DFT results

diffusion of H along the (10-11)[1-210] symmetric tilt GB in hcp Ru
functional: r2SCAN
remark: this method missed its lab check
segregation energy relative to the most stable site in bulk Ru (negative = favourable): -0.06 eV